BEEF-vdW run on CHf6 (P-31m, No. 162) finished: mean atomic volume = 20 A^3/atom
hybrid DFT (HSE06) run on Cu7Ga (Fm-3m, No. 225) (remark: doubtful: the k-mesh, or the interpolation on it, may be too coarse) finished: DOS within ~0.2 eV of EF = 0.165 states/eV per atom
DFT (PBEsol) run on La6O2Pb3 (I4/mmm, No. 139), on the lattice of La6Sn3O2 finished: calculated bandgap energy = 0.0 eV
hybrid DFT (HSE06) run on KLiO (Cmce, No. 64), +2.25% shear strain between [100] and [010] finished: calculated lowest direct band-gap energy E_dir = 4.129 eV
hybrid DFT (HSE06) run on Ru3TaTiW (P3m1, No. 156) finished: formation energy = -0.3 eV/atom
MS1 run on H2LaO2Y (P-4m2, No. 115) finished: mean atomic volume = 14 A^3/atom
MACE-MPA-0 (machine-learned potential) run on Mo5Sb2Ti (P-4m2, No. 115) finished: formation energy = 0.0 eV/atom
HISS run on CdPt2Sc (I-4m2, No. 119), on the lattice of ScPt2In finished: calculated bandgap energy = 0.0 eV
DFT (r2SCAN) run on In2O4Sr (P21/m, No. 11) (remark: without LO-TO splitting) finished: highest phonon wavenumber at q = 0 (without LO–TO splitting) = 587 1/cm
DFT (PBEsol) run on Nb2Pt (I4/mcm) finished: lowest optical-branch frequency at the BZ center (negative for an imaginary mode) = 89.87 1/cm, phonon resistivity ρph perpendicular to c at T = 300 K = 63.54 μΩ-cm, phonon-limited electrical resistivity ρc at 300 K = 51.91 μΩ-cm, electron-phonon coupling constant λ = 0.609, electron MFP at 300 K = 2.425 nm
DFT (r2SCAN) run on Sc3HfZr2Ni6 (C2/m), +1% biaxial strain in the (001) plane finished: lowest optical-branch frequency at the BZ center (negative for an imaginary mode) = -35.36 1/cm
DFT (PBEsol) run on ordered Sn0.1Si0.5Ge0.4 (Imm2, No. 44) finished: formation energy = 0.1 eV/atom